Simulation summary

r2SCAN+rVV10 predicts that polar Pca2₁ ZrO2 with cation-site fractions of 3.12% Y and 3.12% Ta (stress-free, one quasi-random Zr30YTaO64 cell, uniform polarization reversal through the tetragonal structure) has a cell volume per cation at the saddle point of 34.06 Å^3 and a calculated band-gap energy (at the transition state) of 4.36 eV.

ωB97M-V/SMD//B3LYP-D4 predicts that the aqueous cleavage of the Si-N bond of Si(NH2)3-N(SiH3)2 (a cluster model of silicon nitride) by H3PO4 with H3O⁺ (3 further explicit waters, etchant at 1 mol/L, its parts already together, associative path) (remark: this method missed its lab check; in ωB97M-V/SMD it lies below a neighboring minimum, so is no barrier from that side) has a ΔG(separated reactants → TS2) at 25 °C (H transfer) of -82.3 kJ mol⁻¹ and a relative Gibbs energy of TS4 (hydrogen transfer, 25 °C, separated reactants taken as zero) of -123.2 kJ mol⁻¹.

r2SCAN+rVV10 predicts that a surface Al atom (bonded to 4 O, and to O of the adsorbate; 1.8 Å below the adsorbate-free surface's top heavy atom) beside reacted MeSO3H (split into CH3O3S (on Al) and H (on O)) on amorphous Al2O3 with 7.2 OH groups/nm² (coverage 0.90 per nm²) (remark: one small patch, and a learned potential made the glass; the surface is metastable, as it has a lower form; other products may be lower) has an Al-O bond length (min) of 1.81 Å, a length of the longest aluminum–oxygen bond of 1.96 Å and an Al(surface)-O(adsorbate) bond distance of 1.89 Å.

GGA-PBEsol predicts that layer-ordered wurtzite AlN with Y on 8.33% of cation sites, all in every second (0001) cation layer (stress-free, Al44Y4N48 cell, single domain) (remark: the same calculation in r2SCAN+rVV10 missed its lab check) has a d33 of 7.7 pm/V, a d31 of -3.2 pm/V, a d15 of -3.9 pm/V and a substrate-clamped piezoelectric response d33,f along c of 5.41 pm/V.

r²SCAN gives the fcc Cu(111) / 11 atomic planes of Ta-terminated WC-type TaN(0001) / fcc Cu(111) junction (listed from the bottom up, matched at 4:3:4 surface cells, strained by up to 0.4%, each crystal's close-packed rows turned from the last one's by 30° then 30°, the two leads aligned) (remark: an idealized interface) an interlayer spacing between the TaN and the upper Cu of 2.30 Å, a closest N-Cu approach between the TaN and the upper Cu of 3.83 Å and a closest Ta-Cu approach between the TaN and the upper Cu of 2.54 Å.

r2SCAN on HSE06 geometries predicts that S on the O site (S_{O}) in indium gallium zinc oxide [P2/m] (Ga and Zn ordered in rows, charge +3, spin 1/2, on the O site with 3 In and 1 Zn at a mean 2.12 Å, about C1 symmetry, nucleus: O with 1 Zn at 2.02 Å, 2 In at 2.16 to 2.20 Å and 1 S at 2.27 Å, 2.27 Å from the atom with the most spin) (remark: this charge is never the stable one; in a test radical the isotropic part was over 25% off the all-electron value) has an a_iso(¹⁷O) of -99.9 MHz and a ¹⁷O anisotropic hfi parameter (A∥ − a)/2 of -46.1 MHz.

DD-r2SCAN predicts that Al on Si's site next to interstitial O in diamond cubic Si [Fd-3m] (in its lowest form at each charge) has a relaxation volume for q = +1, EF at the VBM of 8.7 Å^3, a relaxation volume in charge state +1 with the Fermi level at the conduction band minimum of 6.0 Å^3, a lowest (most negative or least positive) strain derivative of the formation energy among defect orientations, (001) biaxial tension, charge state +1, Fermi level at the valence band maximum of -142 meV/%, a max. slope of formation energy vs. (001) biaxial tensile strain across orientational variants of the defect, q = +1, EF = VBM of 80 meV/%, a dE_f/dε for uniaxial stress ∥ [110] (ε > 0 in tension, q = +1, EF = E_VBM, min. over orientations) of -71 meV/% and an upper limit over orientations of the formation energy vs. tensile strain slope, uniaxial stress along [110], charge +1, Fermi energy at the valence band edge of 146 meV/%.

CCSD(T)//ωB97X-D3(BJ) predicts that gas-phase negative ion formation via e⁻ + MoO2Cl(NH2) → MoOCl(NH2)⁻ + O (remark: not checked against measurements; some of this molecule's thresholds have a large triples correction) has a thermochemical onset at 0 K of 4.96 eV.